Simulation summary

rhombohedral Al3GaP2As2 [R3m, rhombohedral] was studied in DFT-HSE06, where its theoretical band gap equals 2.06 eV.
tetragonal GaNiTi2 [P4/mmm, tetragonal] was studied in DFT (LDA), where its theoretical band gap equals 0.00 eV.
Within PBEsol+SOC, ZnCu3O4 [Pmm2] is found to have a net moment of 0.00 μB/atom.
HgGa4P4Se [R3m] (+1.5% biaxial strain in the (0001) plane) was studied in PET-MAD-S 1.6 (machine-learned potential) (remark: without LO-TO splitting), where its top optical phonon equals 371 cm-1.
orthorhombic RbCsS2 [Pmc21, orthorhombic] was studied in DFT-r2SCAN (remark: doubtful: two programs disagree under PBEsol), where its lattice constant b equals 5.782 Å.
Within SevenNet-0 (machine-learned potential), monoclinic InAgSe2O8 [C2/m, monoclinic] (remark: without LO-TO splitting) is found to have a top optical phonon of 877 cm-1.
Within DFT (LDA), VN2S6 [R3] (+2.25% biaxial strain in the (0001) plane) (remark: doubtful: the cells may differ in a second way, such as a distortion that only some of them made, so their differences needn't come from the stated change) is found to have a volume of 16.3 Å³/atom.
Within DFT (LDA), CaZn3O4 [R3m] is found to have a volume of 12.7 Å³/atom.
Within DFT-r2SCAN, cubic BiIrTi6 [Pm-3, cubic] is found to have a lattice constant a of 5.134 Å, a density of 8.448 g/cm³, a mean distance to the nearest neighbour of 2.521 Å, a shortest distance from Ti to its first shell of neighbours of 2.404 Å and a longest distance from Ti to its first shell of neighbours of 2.404 Å.
Within MACE-MPA-0 (machine-learned potential), orthorhombic HgCdMg2SSe3 [Amm2, orthorhombic] is found to have a volume of 27.9 Å³/atom.
Pb2AlTaO6 [Fm-3m] was studied in OFR2, where its energy of formation equals -2.31 eV/atom.
Within DFT-HSE06, rhombohedral NiPtLaSi [R3m, rhombohedral] is found to have an energy of formation of -0.94 eV/atom.
rhombohedral BiMgBaBr [R-3m, rhombohedral] was studied in optB88-vdW, where its theoretical band gap equals 1.06 eV.
Within OFR2, orthorhombic Cu2RhPt [Cmmm, orthorhombic] (with the lattice vectors of PtAgCu2) is found to have a net moment of 0.08 μB/atom.
monoclinic Ga4SrO7 [C2/c, monoclinic] was studied in DFT-HSE06, where its theoretical smallest direct gap equals 4.385 eV.
Within DFT-PBEsol, orthorhombic GaInW2O8 [Imm2, orthorhombic] (at 6 GPa) is found to have a lowest optical phonon at the zone centre (negative if imaginary) of 81.83 cm⁻¹.
Within DFT-HSE06, orthorhombic SnZnPAs [I212121, orthorhombic] is found to have a theoretical band gap of 1.15 eV.
Within PET-OMAD-S (machine-learned potential), rhombohedral Zn2PdBa [R-3m, rhombohedral] ((0001)-plane biaxial strain: +3.6%) (remark: without LO-TO splitting) is found to have a top optical phonon of 146 cm-1.
Within DFT-r2SCAN, Al2PSb [R3m] (at 2 GPa) is found to have a change in volume of -2.724 %.
Within r2SCANh, RbLaSe2 [R-3m] is found to have a theoretical band gap of 3.15 eV.
Within SevenNet-0 (machine-learned potential), orthorhombic NbTa3N4 [Pmm2, orthorhombic] is found to have a shear modulus (Hill average) of 151.8 GPa, a Young's modulus (Hill average) of 395.1 GPa, a Poisson's ratio (Hill average) of 0.302, a longitudinal speed of sound in a polycrystal of 6.396 km/s, a transverse speed of sound in a polycrystal of 3.408 km/s and an elastic Debye temperature of 509.9 K.
Within DFT-HSE06, tetragonal RuYPO [P4/nmm, tetragonal] is found to have a density of states within about 0.2 eV of the Fermi level of 0.216 states/eV per atom.
tetragonal GaMn2AgTe4 [I-42m, tetragonal] was studied in optB88-vdW (remark: not the ground state), where its net moment equals 1.24 μB/atom.
rhombohedral Mn4SSeTe2 [R3m, rhombohedral] was studied in PET-OMat-S (machine-learned potential), where its lowest optical phonon at the zone centre (negative if imaginary) equals 22.62 cm⁻¹.